Computed values

formula; system; theory; remark; Arrhenius activation energy E_a,f of the forward step, T = 250 °C [eV]; common logarithm of the forward-reaction rate coefficient in s⁻¹ at 250 °C; log10 of the backward rate constant (s⁻¹) at 250 °C; Arrhenius activation energy for desorption of the gaseous product at 250 °C [eV]; common logarithm of k_des in s⁻¹ for the volatile product at 250 °C
amorphous HfO2 with 6.7 OH per nm²; "reaction C7H5O2* + H* → PhCOOH at a full inhibitor layer of benzoic acid (bound by PhCOOH + OH* → C7H5O2* + H2O; 5.0 per nm²), 1.19 nm² cell"; transition-state theory on optB88-vdW//r2SCAN+rVV10; "r2SCAN+rVV10 missed its lab check on layers' densities and losses; one patch of a glass that a learned potential made"; 0.72; 6.7; 11.7; 1.14; 8.1